When NaIrSSe [R3m] is calculated with PBEsol, the formation energy from the elements is -0.45 eV atom⁻¹. We ran HSE06 on Ca8N2P2TeSe [Amm2] and found that its formation energy from the elements is -1.33 eV atom⁻¹. We ran LDA on Pd6In3HfGa2 [Cmmm] (remark: doubtful: it includes the strain energy of another functional's geometry) and found that its formation energy from the elements is -0.61 eV atom⁻¹. We ran WC on V4InC2As [P-6m2] and found that its formation energy from the elements is -0.51 eV atom⁻¹.